Computed values

Crystal; System; Functional; Remark; Projectile depth at 0.8 fs [angstrom]; Projectile depth at 5 fs [angstrom]; Projectile depth at 9.2 fs [angstrom]; Projectile depth at 13.5 fs [angstrom]; Projectile depth at 17.8 fs [angstrom]; Projectile depth at 22.4 fs [angstrom]
H-passivated 2×1 Si(100) surface with each dimer atom capped by a single H; one impact of a neutral 25 eV Ne atom, incident along the normal, on a line that passes 1.92 Å from Si 1.2 Å below the top and 0.14 Å from Si 2.5 Å below the top, slab at 0 K, depths below the host's highest atom, negative above it; r²SCAN molecular dynamics; "the slab is thin for this impact; one trajectory, not a mean"; -2.32; -1.67; -1.02; -0.37; 0.28; 0.92